According to BLYP, the (10-10) facet of hexagonal Mg3RhCu2In3 (P-62m, hexagonal) (6.6 Å thick) has a mean density of states in a window of roughly ±0.2 eV centred on E_F of 0.424 states/eV per atom.
At the PBEsol level, the (1 0 0) facet of tetragonal FeSb2O6 (P42/mnm, tetragonal) (4.7 Å thick) shows a mean density of states in a window of roughly ±0.2 eV centred on E_F of 0.183 states/eV per atom and a near-E_F spin polarization of -48.73 %.